First-principles data

| Crystal | Space group | Case | Functional | Remark | Result |
|---|---|---|---|---|---|
| CaGa₄O₇ | C2/c, monoclinic | - | HSE06 | - | smallest vertical energy difference, up to 5 eV, between the electron band and the next band near the conduction band edge in HSE06 2.84 eV |
| Li₄Ni₂Fe₅O₁₂ | P2₁, monoclinic | - | r²SCANh | - | volume 9.2 Å3/atom |
| Pr7Ni3 | P63mc | interstitial H | BEEF-vdW | 4f moments left out | H binding energy (one added atom) 0.55 eV; lattice volume expansion due to a single hydrogen interstitial 5.3 Å3; M_tot(host cell + one H atom) − M_tot(host cell) 0.00 μ_B |
| Ti₃AlN | Cmcm, orthorhombic | neutral N vacancy | r²SCAN with the RPA's correction | - | nitrogen vacancy energy E_vac with the random-phase approximation (RPA) correction 4.36 eV |
| Pd21Ge8 | I41/a | - | r2SCAN | - | formation energy per atom -0.47 eV per atom |
| Zn₄CrSn₃P₁₆O₄₈ | P1, triclinic | - | r2SCAN | - | modulus of rigidity (G) 20 GPa; E 51 GPa |
| triclinic CaGe₂O₅(110) surface | - | - | r²SCAN+rVV10 | - | semilocal EA 3.74 eV; semi-local DFT ionization potential (IP) 7.26 eV |
| Y₂IrGa₃ | Pmc2₁, orthorhombic | - | r²SCAN+rVV10 | - | magnetization M 0.00 Bohr magnetons per atom |
| Zr₉O₂N₄ | C2/m, monoclinic | - | r2SCAN | - | modulus of rigidity (G) 92 GPa; E 238 GPa |
| HgSb₂ | I4₁22, tetragonal | - | r²SCAN+rVV10 | - | crystallographic density Dx 7.79 g/cm³; energy above the lowest-energy combination of other phases 73 meV per atom; cohesive energy of the solid 2.04 eV per atom; N(EF) 0.17 per eV per atom |
| Pt2SeS | P-4m2 | - | r²SCAN+rVV10 | - | volume 19.9 Å3/atom |
| MgCdO2 | R-3m | - | r2SCAN | - | crystallographic density Dx 6.29 g/cm³; energy above the lowest-energy combination of other phases 61 meV per atom; cohesive energy of the solid 4.17 eV per atom |
| ErCoSi | Pnma, orthorhombic | - | r2SCAN | - | formation energy per atom -0.71 eV per atom |
| Sr-åkermanite (Sr₂MgSi₂O₇) | P-42₁m, tetragonal | - | r2SCAN | - | hydrogenic donor binding energy 161.9 meV; effective donor Bohr radius aD 6.2 Å; static dielectric constant for point-charge screening 7.8 |
| Ga₂TeSe₂(110) surface | I4₁md, tetragonal | - | r2SCAN | on (110), C next to Ga, H to Ga and Se | r²SCAN barrier height ΔE‡ for dissociating adsorbed CH₄ 1.58 eV; Ea(CH₄(g) dissociative adsorption, r2SCAN) 1.5 eV; ETS(CH₄ dissociation, r²SCAN) 1.50 eV |
| Pt₂In₃ | P-3m1, trigonal | - | r2SCAN | - | volume 20.1 Å3/atom |